Calculated properties

crystal  space group  method  result
C6H8FNO2  P4_1  r2SCAN  band gap Eg neglecting spin-orbit coupling (r2SCAN) 5.99 eV
BaPt2In2  I4/mmm  r2SCAN  incompressibility 84 GPa
FrRb2Au3P2  R-3m  r2SCAN+rVV10  Vzz at the Fr nucleus -20.1 ×10²¹ V/m²; EFG asymmetry parameter η at the Fr site 0.00; Vzz at the Rb nucleus 0.70 ×10²¹ V/m²; EFG asymmetry parameter η at the Rb site 0.00; abs(CQ) for Rb 2.27 MHz; highest ν_NQR(Rb) 1.13 MHz
Ca6Pd5Cu  Immm  r2SCAN  CIE L* 86; colour parameter a* 1; b* (CIELAB color) 15; C* 15